Calculated properties

Crystal  Space group  Case  Functional  Result
Cr₃Cu₆Mo₄O₂₄Rh  C2/c, monoclinic  -  derived from Berry phases for the Born charges (r2SCAN)  largest principal Born charge of Mo 10.91 e
MgTiCl6  P-31m  -  r2SCAN+rVV10  net moment 0.0 μB/atom
Co₃Mn  Cmcm, orthorhombic  start: PBEsol  G0W0 from PBEsol  lifetime of electrons at 2 eV by G0W0 from PBEsol 3.2 fs; inelastic mean free path of electrons at 2 eV by G0W0 from PBEsol 1.1 nm; lifetime of holes at 2 eV by G0W0 from PBEsol 2.9 fs; inelastic mean free path of holes at 2 eV by G0W0 from PBEsol 0.4 nm; inelastic mean free path of electrons at 5 eV by G0W0 from PBEsol 1.0 nm; ratio of majority to minority electrons' paths at 2 eV by G0W0 from PBEsol 26.7
F₁₂MgNOSc₃  R3m, rhombohedral  -  r2SCAN+rVV10  energy of formation -3.5 eV/atom
chalcopyrite As₂BeSi  -  temperature: 300, mass of: Be, mass: 65.4  Boltzmann equation in r2SCAN, with Be's mass set to 65.4  share of the lattice thermal conductivity that is tunnelling between modes at 300 K by the Boltzmann equation in r2SCAN, with one element's mass changed 0.49 %; share of the heat-carrying phonons' scattering that is by four-phonon collisions at 300 K by the Boltzmann equation in r2SCAN, with one element's mass changed 6.8 %; free path beyond which half of the heat is carried at 300 K by the Boltzmann equation in r2SCAN, with one element's mass changed 223.4 nm; lattice thermal conductivity along a at 300 K by the Boltzmann equation in r2SCAN, with one element's mass changed 45.13 W/(m K); lattice thermal conductivity along b at 300 K by the Boltzmann equation in r2SCAN, with one element's mass changed 45.13 W/(m K); lattice thermal conductivity along c at 300 K by the Boltzmann equation in r2SCAN, with one element's mass changed 43.05 W/(m K)
GaLi₂Zn  F4̄3m, cubic  spin-orbit: if heavy  phonons alone in r2SCAN, at 300 K  phonon-limited resistivity at 300 K 7.06 μΩ cm; mean free path of electrons at 300 K in r2SCAN, with any correction for spin-orbit coupling 15.4 nm
HfOs₂Si  Fm3̄m, cubic  -  r²SCAN  energy of formation -0.5 eV/atom
Au4Cd3Zn  Im-3m  -  r²SCAN  bulk modulus 112 GPa